Calculated properties

formula	space group	case	method	remark	midgap formation energy [eV]	stable charge state q at midgap E_F [e]
YAG (Y3Al5O12)	Ia-3d	Cl on O's site, with the pure elements as reservoirs	r2SCAN with HSE06 band edges	not converged with the cell's size; not checked against measurements	3.84	1